| crystal | space group | system | theory | remark | result | experiment |
|---|---|---|---|---|---|---|
| ordered Hf0.75Ti0.25O2 | No. 71 | - | PBEsol | - | longest distance from Ti to its first shell of neighbours 2.009 Å | - |
| ordered Mg0.5Cd0.25Zn0.25O | No. 123 | - | AM05 | - | energy of formation -1.90 eV per atom | - |
| CaMn2PAs | No. 107 | - | PBEsol | - | energy of formation -0.70 eV per atom | - |
| PtSi | No. 221 | - | r2SCAN | - | density of states within about 0.2 eV of the Fermi level 0.294 states/eV per atom; energy relative to the Pnma structure 558.5 meV/atom | - |
| AlTaO4 | No. 65 | - | PBE0@PBE | - | calculated band gap 4.46 eV | - |
| SnSb2Te4 | - | two-dimensional (2D) nanosheet, in-plane strain: +2.4%, biaxial | HSE06 | - | calculated smallest direct gap 1.025 eV | - |
| Ti5NbN6 | C2/m | - | PBEsol | - | shortest distance from Nb to its first shell of neighbours 2.160 Å; longest distance from Nb to its first shell of neighbours 2.170 Å | - |
| TaWCo6 | No. 187 | uniaxial [0001] strain of -3% | MS2 | - | density of states within about 0.2 eV of the Fermi level 0.812 states/eV per atom | - |
| SiC2 | No. 164 | biaxially strained by +1% in the (0001) plane | PET-OMAD-S (machine-learned potential) | without LO-TO splitting | top optical phonon 1144 cm⁻¹ | - |
| ordered Hg0.125Zn0.875Te | No. 6 | - | SevenNet-0 (machine-learned potential) | - | volume 30.4 Å³ per atom | - |
| anti-CdCl2-type Cs2O | - | biaxially strained by -1.2% in the (0001) plane | PBE | - | mean electron mass 0.45 electron masses | - |
| antifluorite Li2S | - | (110) biaxial strain, ε_∥ = +3.6%, ε_⊥ = 0 | r2SCAN | - | energy relative to the unstrained cell 11.56 meV/atom; mean in-plane stress, positive in tension 3.266 GPa | - |
| Bi2FeAlO6 | No. 146 | biaxially strained by +1% in the (0001) plane | PBEsol | not the ground state | net moment 0.50 μB per atom | - |
| BaSrZrSnO6 | No. 216 | - | PBE | doubtful | hole mass (harmonic mean over directions) 1.202 m_e | - |
| Mn2PtCo | C2/m | at 7.5 GPa | MACE-MPA-0 (machine-learned potential) | - | volume 12.3 Å³ per atom | - |
| L12 Ni3Ga | - | - | PBE | without LO-TO splitting | top optical phonon 268 cm⁻¹ | - |
| BaB6 | No. 221 | biaxially strained by -1.2% in the (110) plane | PBE+D3(BJ) | - | energy relative to the unstrained cell 3.655 meV/atom; mean in-plane stress, positive in tension -4.546 GPa | - |
| HfSnO4 | No. 115 | - | GW (G0W0 from PBE) | - | calculated band gap 2.85 eV | - |
| Cd2HgS3 | No. 119 | - | r2SCAN | without LO-TO splitting | top optical phonon 283 cm⁻¹ | - |
| Cs2AgFeCl6 | No. 123 | - | SevenNet-0 (machine-learned potential) | without LO-TO splitting | top optical phonon 304 cm⁻¹ | - |
| Ge2OF2 | No. 12 | biaxially strained by -1.5% in the (001) plane | GW (G0W0 from PBEsol) | - | calculated band gap 4.49 eV | - |
| ordered Hf0.25Zr0.5Ti0.25O2 | No. 21 | biaxially strained by -3% in the (001) plane | PBE | doubtful | hole mass (harmonic mean over directions) 2.453 m_e | - |
| RuCuAl4 | No. 129 | biaxially strained by +1% in the (001) plane | r2SCAN | - | volume 16.4 Å³ per atom | - |
| CdHg3Zn2O6 | No. 156 | - | rSCAN | - | volume 15.2 Å³ per atom | - |
| CuCo2Ni | Pmm2 | - | PET-OMat-S (machine-learned potential) | - | lowest optical phonon at the zone centre (negative if imaginary) 117.5 cm⁻¹ | - |
| BiSb3Se3Te3 | No. 160 | biaxially strained by -1.5% in the (001) plane | r2SCAN+D3(BJ) | - | lattice constant a 4.115 Å; lattice constant c 61.10 Å; density 6.638 g/cm³; mean distance to the nearest neighbour 2.944 Å; shortest distance from Bi to its first shell of neighbours 3.010 Å; longest distance from Bi to its first shell of neighbours 3.069 Å | - |
| WS2 | No. 194 | biaxially strained by +2.4% in the (0001) plane | optB88-vdW | - | calculated band gap 0.70 eV | unstrained WS2 (2H, P63/mmc): band gap = 1.35 eV (single crystal, 300 K, indirect, optical absorption) |
| Cu3In2AlO6 | C2/m | +2% uniaxial strain along [100] | PBEsol | - | mean electron mass 0.49 electron masses | - |
| In5AlP4As2 | Cm | +2% biaxial strain in the (001) plane | PBEsol | - | longest distance from As to its first shell of neighbours 2.639 Å; strain normal to the (001) plane -1.178 % | - |
| MnPdNiGe | F-43m | - | PET-OMat-S (machine-learned potential) | - | elastic constant C11 121.8 GPa; elastic constant C12 140.8 GPa; elastic constant C44 47.34 GPa | - |
| Pt5NiGe2Si2 | Cm | -3% biaxial strain in the (001) plane | PBEsol | doubtful: it includes the strain energy of another functional's geometry | energy relative to the unstrained cell 35.44 meV/atom | - |
| zinc-blende GaN | - | +2.25% strain along [111], no Poisson relaxation | HSE06@PBE | - | calculated smallest direct gap 2.521 eV | unstrained GaN (cubic, F-43m): band gap = 3.3 eV |